When CuPt3(110) in No. 123 (slab thickness = 9.7 Å) is calculated with vdW-DF2 (remark: doubtful: it includes the strain energy of another functional's geometry), the specific surface energy is 1.20 J/m^2. When NiNbTi in No. 46 is calculated with DFT-PBEsol, the mean atomic volume is 14.7 Å^3/atom. We ran DFT-PBEsol on substitutional palladium on the nickel site in Sn6Au3Ni2Co in No. 12 (25% Pd doping) and found that its DOS near EF (about ±0.4 eV) is 0.492 states/eV per atom. We ran r2SCAN+D3(BJ)-ATM on GeSiO4(010) in No. 65 (slab thickness = 15.3 Å) and found that its specific surface energy is 1.46 J/m^2. When a neutral missing calcium atom in Ga7ZnCa2 in No. 115 (30 atoms/cell) is calculated with DFT (LDA), the DOS near EF (about ±0.4 eV) is 0.287 states/eV per atom. When Zn7AlSc2Ca2 in No. 4 (middle dopant pair) is calculated with r2SCAN+rVV10 (remark: doubtful), the pair binding energy (negative = bound) is -0.007 eV. When α″-Fe8N(101) (slab thickness = 8.3 Å) is calculated with DFT-HSE06, the DOS near EF (about ±0.2 eV) is 0.323 states/eV per atom, the spin polarization near the Fermi level is -44.94 % and the largest single-site spin moment (m_max) is 3.180 μ_B. When Ti2NbIn in P4/mmm is calculated with MS1 (remark: doubtful: it includes the strain energy of another functional's geometry), the E_form is -0.20 eV/atom. When a (10-10)-oriented film of Sn3Ni2RhLa3 (slab thickness of about 13 Å, indexed in the ordered cell, La atoms nearest the surface replaced with Pr) is calculated with DFT-PBEsol, the electron work function is 2.89 eV. We ran DFT-r2SCAN on Zn3Mg2Se2Te3 in No. 8 and found that its theoretical largest spacing between adjacent energy levels near the Fermi level is 1.199 eV and its theoretical gap between the highest occupied and lowest unoccupied levels is 1.199 eV. When a neutral missing tin atom in SnGe7 in No. 44 (Ge-rich limit, 32-atom supercell) is calculated with PET-MAD-S 1.6 (machine-learned potential), the defect formation energy is 2.71 eV. We ran vdW-DF-C09 on NiCoFe3 in No. 99 and found that its magnetic moment per atom is 1.63 μ_B/atom.